Calculated properties

CH3O(ads) → HCHO(ads) + H(ads) on RhAl(110) with mixed Al/Rh termination | harmonic transition-state theory on optB88-vdW//rev-vdW-DF2 (remark: the same calculation in rev-vdW-DF2 missed its lab check on barriers) | log₁₀ of the forward rate constant kf (s⁻¹) at 200 °C 2.0 | log₁₀ of the forward rate constant kf (s⁻¹) at 300 °C 3.8 | log₁₀ of the forward rate constant kf (s⁻¹) at 400 °C 5.1 | common logarithm of the rate constant of the back reaction in s⁻¹ per site, at 300 °C and unit coverages 7.3
a-Al2O3 with an OH site density of 7.2 sites/nm², reaction O-H* + MoCp2H2 → O-MoH2(C5H5)* + CpH (MoCp2H2 = bis(cyclopentadienyl)dihydridomolybdenum) at a full inhibitor layer of acetylacetone (enol) (bound by Hacac + OH* → C5H7O2* + H2O; 3.6 per nm²), 1.11 nm² slab cell, gas phase at 10 Pa | transition-state theory on rev-vdW-DF2//r2SCAN+rVV10 (remark: not checked against measurements; from a constrained structure, not a true saddle; one patch of a glass that a learned potential made; the slab has a lower form; with estimated vibrations) | Arrhenius activation energy of the reaction from the adsorbed state at 250 °C 4.87 eV | log10 of the forward rate constant from the adsorbed state (s⁻¹) at 250 °C -34.6 | log10 of the reaction probability at 250 °C -47.3
F occupying the oxygen site in a-In2O3, O site with original O–In bond lengths of 2.13, 2.14, 2.31 and 2.34 Å, EF at the CBM, referenced to ½F2 and ½O2 | HISS (remark: a learned potential made the glass; not checked against measurements; one site in one model; the ion has left its site, so it's more like an interstitial near a neutral vacancy) | formation energy of the defect in the -1 charge state -0.36 eV
near-interfacial oxygen vacancy in the GeO2/Ge(001) system, depth 4.9 Å in a-GeO2 from interface 2, site with 2 Ge bonds, Fermi level at the Ge valence-band maximum, referenced to O2 molecules | HISS (remark: one site in one model; not converged with the cell's size; not checked against measurements) | formation energy, charge state +2 3.49 eV | formation energy, charge state +1 3.44 eV
gaseous Mn(OH)2, name: dihydroxomanganese | binary-encounter-Bethe (BEB) theory on Hartree-Fock orbitals with an ωB97M-V threshold (remark: not checked against measurements; Hartree-Fock's electronic state may differ from DFT's) | k_ion (Maxwellian electrons, kBT = 2 eV) 9.8e-17 m³/s | k_ion (Maxwellian electrons, kBT = 3 eV) 9.4e-16 m³/s | k_ion (Maxwellian electrons, kBT = 5 eV) 7e-15 m³/s | k_ion (Maxwellian electrons, kBT = 10 eV) 4e-14 m³/s
bare Cu(111), ordered monolayer of the thiol C2H6S (R-SH → RS* + ½ H2, R = ethyl), 3.64 molecules per nm², 1 per cell | optB88-vdW on rev-vdW-DF2 geometries (remark: not checked against measurements; without the metal adatoms that real thiolates bind) | monolayer formation energy per molecule from the uncoated substrate and the vapor (negative values favorable) -1.21 eV
a-InGaZnO4 (low density, 5.53 g/cc), O atom (bonded to 2 In and 2 Zn; 3.99 Å from the defect) at interstitial H (charge -1; as a hydroxyl; nearest metals Ga at 2.4 Å, In at 2.6 Å, In at 2.7 Å, Ga at 2.7 Å and Ga at 2.9 Å) | LAK on r2SCAN geometries (remark: such values missed their lab check; a learned potential made the glass; metals trap two of the electrons, and in HSE06 such forms are almost never as stable as charge +1; the sign means little, as η is near 1) | ¹⁷O QCC (C_Q) 0.97 MHz
a-Si3N4 surface bearing 4.3 NH2 groups and 4.3 NH groups per nm², reaction [C2H3O2]* + Hf(MeCp)2Me(OMe) → Me* + [C2H3O2]Hf(MeCp)2(OMe) (Hf(MeCp)2Me(OMe) = methoxo(methyl)bis(methylcyclopentadienyl)hafnium) at a full inhibitor layer of acetic acid (bound by AcOH + NH2* → C2H3O2* + NH3; 4.3 per nm²), 1.16 nm² slab cell, gas phase at 10 Pa | transition-state theory on rev-vdW-DF2//r2SCAN+rVV10 (remark: not checked against measurements; an unconfirmed saddle; its edge-sharing tetrahedra may be unusually reactive; one patch of a glass that a learned potential made; the separated products may be too high; the slab has a lower form; with estimated vibrations) | log10 of the net turnover frequency in s⁻¹ at 150 °C, neglecting competing reactions -32.0 | log10 of the net turnover frequency in s⁻¹ at 250 °C, neglecting competing reactions -26.8 | log10 of the net turnover frequency in s⁻¹ at 350 °C, neglecting competing reactions -23.3
Si (silicon), (Ga_Si + Bi_Si) complex, net charge 0 e | r2SCAN (remark: such values missed their lab check; one k-point can split like atoms by about 0.3 eV; the frozen core may make Si's shifts 10 to 20% too large) | initial-state Si 2p core-level binding-energy shift relative to the perfect crystal, averaged over 3 atoms 2.9 Å from the defect center -0.34 eV | initial-state Si 2p core-level binding-energy shift relative to the perfect crystal, averaged over 3 atoms 3.3 Å from the defect center 0.21 eV | initial-state Si 2p core-level binding-energy shift relative to the perfect crystal, averaged over 5 atoms 4.0 Å from the defect center -0.03 eV | initial-state Si 2p core-level binding-energy shift relative to the perfect crystal, averaged over 3 atoms 4.7 Å from the defect center -0.10 eV
polar orthorhombic (Pca2_1) HfO2, La on 6.25% of cation sites, compensating O vacancies on 1.56% of O sites, uncompensated O vacancies on 3.12% of O sites, relaxed lattice parameters and positions (zero stress), one Hf30La2O61 SQS, no configurational averaging | r2SCAN+rVV10 | mass per unit volume 10.223 g/cm3 | effective polar phonon frequency 300 cm^-1
isolated neutral Ni–Sr diatomic system, lowest-energy electronic solution found, interaction potential in units of the bare nucleus–nucleus Coulomb energy | scalar-relativistic r2SCAN (remark: not checked against measurements) | Coulomb screening factor for atoms 0.25 Å apart 0.176 | Coulomb screening factor for atoms 0.3 Å apart 0.138 | Coulomb screening factor for atoms 0.35 Å apart 0.107 | Coulomb screening factor for atoms 0.4 Å apart 0.0850 | Coulomb screening factor for atoms 0.45 Å apart 0.0687 | Coulomb screening factor for atoms 0.5 Å apart 0.0556
clean W(110) surface, reaction AlCl3 → AlCl2* + Cl* at a full inhibitor layer of butanethiol (bound by BuSH → C4H9* + S* + ½ H2; 2.7 per nm²), less one molecule per cell,, 1.48 nm² slab cell, gas phase at 10 Pa | transition-state theory on r2SCAN+rVV10 (remark: not checked against measurements; an upper limit; other bonds change too; with estimated vibrations) | log10 of the net turnover frequency in s⁻¹ at 150 °C, neglecting competing reactions 4.3 | log10 of the net turnover frequency in s⁻¹ at 250 °C, neglecting competing reactions 4.3 | log10 of the net turnover frequency in s⁻¹ at 350 °C, neglecting competing reactions 4.3